Simulation summary

Within r2SCAN+rVV10, a free-standing (001) slab of monoclinic (P21/c) ZrO₂ with 6 cation layers (with 1 H2O taken up on each face per 27 Å² cell) (remark: not checked against measurements) is found to have a mean cation Bader charge QB in cation layer 1 from the surface, averaged over the upper and lower faces of 2.65 e, a mean cation Bader charge QB in cation layer 2 from the surface, averaged over the upper and lower faces of 2.67 e and a mean cation Bader charge QB in cation layer 3 from the surface, averaged over the upper and lower faces of 2.67 e.
Within r2SCAN+rVV10, a free-standing (101) slab of polar orthorhombic (Pca21) HfO₂ with 8 cation layers (polar axis c, with 2 × (O replaced by 2 F) on each face per 36 Å² cell) (remark: not checked against measurements; it may have no barrier to the lower form; only metastable) is found to have a mean cation q_Bader (cation layer 1 from the +P face) of 2.67 e, a mean cation q_Bader (cation layer 2 from the +P face) of 2.68 e, a mean cation q_Bader (cation layer 3 from the +P face) of 2.66 e, a mean cation q_Bader (cation layer 4 from the +P face) of 2.67 e, a mean cation q_Bader (cation layer 5 from the +P face) of 2.66 e and a mean cation q_Bader (cation layer 6 from the +P face) of 2.66 e.
Within r2SCAN+rVV10, a t-Hf₀.₅Zr₀.₅O₂ (101) slab in vacuum (P42/nmc, 5 cation layers) (indexed on a 3.6 × 3.6 × 5.2 Å cell, Hf and Zr in alternate planes, with 2 H2O taken up on each face per 45 Å² cell) (remark: not checked against measurements; it may have no barrier to the lower form; sensitive to the arrangement of H; only metastable) is found to have an avg. cation Bader charge, cation layer no. 1 from higher-vacuum-level surface of 2.66 e, an avg. cation Bader charge, cation layer no. 2 from higher-vacuum-level surface of 2.68 e, an avg. cation Bader charge, cation layer no. 3 from higher-vacuum-level surface of 2.68 e, an avg. cation Bader charge, cation layer no. 4 from higher-vacuum-level surface of 2.68 e and an avg. cation Bader charge, cation layer no. 5 from higher-vacuum-level surface of 2.67 e.